Simulation summary

- a-Al2O3 with a surface OH coverage of 7.2 per nm², MoCl5 adsorbed on a full inhibitor layer of (dimethylamino)trimethylsilane (bound by SiMe3(NMe2) + H* → SiC3H9* + C2H7N; 2.7 per nm²), 1.11 nm² of surface per supercell: optB88-vdW//r2SCAN+rVV10 (remark: not checked against measurements; one patch of a glass that a learned potential made; the slab has a lower form) molecular adsorption energy (negative if bound) -0.88 eV
- pristine W(110), MoCl5 adsorbed on a full inhibitor layer of butylphosphonic acid (bound by BuPO3H2 → PC4H10O3* + ½ H2; 5.4 per nm²), 1.48 nm² of surface per supercell: optB88-vdW//r2SCAN+rVV10 (remark: not checked against measurements; the adsorbed precursor is ionized, so this holds only at about one per cell) molecular adsorption energy (negative if bound) -1.96 eV
- pristine Ru(0001), methoxytrimethylsilane adsorbed, 1.01 nm² of surface per supercell: rev-vdW-DF2//r2SCAN+rVV10 (remark: this method missed its lab check on desorption) molecular adsorption energy (negative if bound) -0.74 eV
- a-Si3N4 with an areal density of 4.3 per nm² for NH2 and 4.3 per nm² for NH, methoxytrimethylsilane adsorbed, 1.16 nm² of surface per supercell: r2SCAN+rVV10 (remark: not checked against measurements; one patch of a glass that a learned potential made; the slab has a lower form) molecular adsorption energy (negative if bound) -0.72 eV
- a-SiO2 with a surface OH coverage of 4.1 per nm², dimethylbis(methylcyclopentadienyl)hafnium adsorbed on a full inhibitor layer of bis(dimethylamino)dimethylsilane (bound by SiMe2(NMe2)2 + H* → SiC4H12N* + C2H7N; 2.1 per nm²), 1.45 nm² of surface per supercell: ωB97M-V//r2SCAN+rVV10 (remark: not checked against measurements; one patch of a glass that a learned potential made; the slab has a lower form) molecular adsorption energy (negative if bound) -1.01 eV
- bare Mo(110), tetrakis(dimethylamido)molybdenum adsorbed on a full inhibitor layer of bis(dimethylamino)dimethylsilane (bound by SiMe2(NMe2)2 → SiC6H17N2* + ½ H2; 2.0 per nm²), less one molecule per cell,, 1.54 nm² cell: r2SCAN+rVV10 (remark: not checked against measurements; the inhibitors move aside, over an unknown barrier) molecular adsorption energy (negative if bound) -1.71 eV
- a-HfO2 with a surface OH coverage of 6.7 per nm², HfCl4 adsorbed on a full inhibitor layer of ethanethiol (bound by EtSH + OH* → C2H5S* + H2O; 3.3 per nm²), 1.19 nm² of surface per supercell: HSE06-D3(BJ)//r2SCAN+rVV10 (remark: not checked against measurements; includes a rearrangement of the surface; one patch of a glass that a learned potential made) molecular adsorption energy (negative if bound) -1.65 eV
- pristine (100) surface of TiN, RuO4 adsorbed, 1.16 nm² of surface per supercell: optB88-vdW//r2SCAN+rVV10 (remark: not checked against measurements; the adsorbed molecule has a nearly broken bond) molecular adsorption energy (negative if bound) -7.72 eV
- hydroxylated monoclinic ZrO2 (-111) surface with a bridging OH density of 4.5 nm⁻², HfCl4 adsorbed on a full inhibitor layer of aniline (bound by aniline + OH* → C6H6N* + H2O; 2.3 per nm²), 1.33 nm² of surface per supercell: optB88-vdW//r2SCAN+rVV10 (remark: not checked against measurements; includes a rearrangement of the surface) molecular adsorption energy (negative if bound) -1.47 eV